DFT results

Formula; System; Theory; Remark; Result
unpassivated (110) face of rutile-structured TiO2; ordered monolayer of the thiol C6H5F9S (R-SH → RS* + H*, R = 1H,1H,2H,2H-perfluorohexyl, H* on a surface anion); BEEF-vdW on rev-vdW-DF2 geometries; "not checked against measurements; sensitive to the slab's thickness; a small difference, which magnifies errors; at one density or more, protons moved, so the layer isn't quite the equation's product"; reaction energy per additional molecule as coverage goes from 2.61 to 3.49 nm⁻² (negative if favourable) -1.2 eV
bare RuAl(110) surface; ordered monolayer of the sulfonic acid C6H6O3S (R-SO3H → RSO3* + ½ H2, R = phenyl); rev-vdW-DF2; "not checked against measurements; r2SCAN+rVV10's magnetism here may be an artefact; a small difference, which magnifies errors; at one density or more, a ring has leant over, and binds through its carbons"; reaction energy per additional molecule as coverage goes from 3.19 to 3.99 nm⁻² (negative if favourable) -1.6 eV
bare AlN(10-10) surface; ordered monolayer of the amine C10H6F17N (R-NH2 → RNH2*, R = 1H,1H,2H,2H-perfluorodecyl); rev-vdW-DF2; "not checked against measurements; a small difference, which magnifies errors; at one density or more, protons moved, so the layer isn't quite the equation's product"; "reaction energy per additional molecule as coverage goes from 2.16 to 2.59 nm⁻² (negative if favourable) -3.3 eV; reaction energy per additional molecule as coverage goes from 2.59 to 3.24 nm⁻² (negative if favourable) -3.0 eV"
bare Rh(111) surface; ordered monolayer of the sulfonic acid C6H6O3S (R-SO3H → RSO3* + ½ H2, R = phenyl); BEEF-vdW on rev-vdW-DF2 geometries; "not checked against measurements; a small difference, which magnifies errors"; "reaction energy per additional molecule as coverage goes from 3.22 to 4.02 nm⁻² (negative if favourable) -1.7 eV; reaction energy per additional molecule as coverage goes from 4.02 to 4.60 nm⁻² (negative if favourable) 0.8 eV"
bare Al(111) surface; ordered monolayer of the thiol C6H6S (R-SH → RS* + ½ H2, R = phenyl); optB88-vdW on rev-vdW-DF2 geometries; "not checked against measurements; a thicker slab binds a little more weakly; a small difference, which magnifies errors"; "reaction energy per additional molecule as coverage goes from 3.63 to 4.15 nm⁻² (negative if favourable) -1.3 eV; reaction energy per additional molecule as coverage goes from 4.15 to 4.84 nm⁻² (negative if favourable) -0.8 eV"
bare Au(111) surface; ordered monolayer of the carboxylic acid C7HF5O2 (R-COOH → RCOO* + ½ H2, R = pentafluorophenyl); r²SCAN+rVV10 on rev-vdW-DF2 geometries; "not checked against measurements; without the herringbone reconstruction; a small difference, which magnifies errors"; "reaction energy per additional molecule as coverage goes from 2.75 to 3.43 nm⁻² (negative if favourable) -0.9 eV; reaction energy per additional molecule as coverage goes from 3.43 to 3.92 nm⁻² (negative if favourable) -1.1 eV"
unpassivated (110) face of rutile-structured SnO2; ordered monolayer of the carboxylic acid C19H38O2 (R-COOH → RCOO* + H*, R = octadecyl, H* on a surface anion); r²SCAN+rVV10 on rev-vdW-DF2 geometries; "not checked against measurements; sensitive to the slab's thickness; a small difference, which magnifies errors"; reaction energy per additional molecule as coverage goes from 2.33 to 3.11 nm⁻² (negative if favourable) -3.5 eV